Cu₃RhAl₄ (Im3̄m, #229) | RPA@r2SCAN (remark: doubtful: the cell and its end members may not have kept one structure) | energy of mixing from RhAl and CuAl in the Pm-3m structure: -49.73 meV/atom
CuRhAl₂ (P4/mmm, #123) | HISS (remark: doubtful: the cell and its end members may not have kept one structure) | energy of mixing from RhAl and CuAl in the Pm-3m structure: -19.11 meV/atom